DFT results

compound; symmetry; method; average Au Bader charge [e]; average Sn Bader charge [e]; average Bi Bader charge [e]
monoclinic Au6Sn2Bi; C2/c; DFT-r2SCAN; -0.37; 0.80; 0.61